When Li4TiTcO6 in C2/m, no. 12 is calculated with DFT (r2SCAN), the net magnetization is 0.0 Bohr magnetons per atom.